DFT results

r²SCAN+U gives tetragonal Cs2AgCuF6 (I4/mmm, No. 139) a mean Bader basin volume V_Bader of Cs of 30.0 Å3, a mean Bader basin volume V_Bader of Ag of 15.3 Å3, a mean Bader basin volume V_Bader of Cu of 9.3 Å3 and a mean Bader basin volume V_Bader of F of 13.6 Å3.
DFT-r2SCAN predicts that cubic Ti2C (Fd-3m, No. 227) has a mean Bader basin volume V_Bader of Ti of 13.2 Å3 and a mean Bader basin volume V_Bader of C of 13.7 Å3.
r²SCAN+U gives tetragonal Sr2YCu3O6 (P4/mmm, No. 123) a mean Bader basin volume V_Bader of Sr of 17.7 Å3, a mean Bader basin volume V_Bader of Y of 11.7 Å3, a mean Bader basin volume V_Bader of Cu of 13.8 Å3 and a mean Bader basin volume V_Bader of O of 12.8 Å3.
DFT-r2SCAN predicts that monoclinic LaMg3Si2 (C2/m, No. 12) has a mean Bader basin volume V_Bader of La of 25.2 Å3, a mean Bader basin volume V_Bader of Mg of 7.7 Å3 and a mean Bader basin volume V_Bader of Si of 41.6 Å3.
r²SCAN+rVV10 gives triclinic PbThCl14 (P1, No. 1) a mean Bader basin volume V_Bader of Pb of 18.9 Å3, a mean Bader basin volume V_Bader of Th of 19.7 Å3 and a mean Bader basin volume V_Bader of Cl of 29.5 Å3.
r²SCAN+rVV10 predicts that monoclinic Pa2I8Cl (C2/m, No. 12) has a mean Bader basin volume V_Bader of Pa of 21.2 Å3, a mean Bader basin volume V_Bader of I of 52.7 Å3 and a mean Bader basin volume V_Bader of Cl of 31.9 Å3.
DFT-r2SCAN gives orthorhombic Y2Rh4Ga3 (Cmce, No. 64) a mean Bader basin volume V_Bader of Y of 14.7 Å3, a mean Bader basin volume V_Bader of Rh of 20.3 Å3 and a mean Bader basin volume V_Bader of Ga of 14.0 Å3.
DFT-r2SCAN gives hexagonal Mg3NiRh2In3 (P-62m, No. 189) a mean Bader basin volume V_Bader of Mg of 6.0 Å3, a mean Bader basin volume V_Bader of Ni of 17.4 Å3, a mean Bader basin volume V_Bader of Rh of 27.2 Å3 and a mean Bader basin volume V_Bader of In of 22.2 Å3.
DFT-r2SCAN predicts that tetragonal CrMn3 (P-4m2, No. 115) has a mean Bader basin volume V_Bader of Cr of 14.5 Å3 and a mean Bader basin volume V_Bader of Mn of 14.8 Å3.
DFT-r2SCAN gives YZnIn (Imm2) a mean Bader basin volume V_Bader of Y of 17.5 Å3, a mean Bader basin volume V_Bader of Zn of 21.5 Å3 and a mean Bader basin volume V_Bader of In of 29.1 Å3.
DFT-r2SCAN gives tetragonal CaNi4SbP2 (P4/mmm, No. 123) a mean Bader basin volume V_Bader of Ca of 11.9 Å3, a mean Bader basin volume V_Bader of Ni of 13.0 Å3, a mean Bader basin volume V_Bader of Sb of 20.5 Å3 and a mean Bader basin volume V_Bader of P of 17.2 Å3.
r²SCAN+rVV10 gives monoclinic RuHBr4 (C2/c, No. 15) a mean Bader basin volume V_Bader of Ru of 14.8 Å3, a mean Bader basin volume V_Bader of H of 3.9 Å3 and a mean Bader basin volume V_Bader of Br of 32.1 Å3.